[rev-vdW-DF2] solid Tm(C2H12B2N)3(thf) (C2H12B2N has SMILES [BH3-][N+]([BH3-])(C)C), molecular crystal, SG P21/c, 4 f.u./primitive cell: lowest optical phonon frequency at Γ = 28 1/cm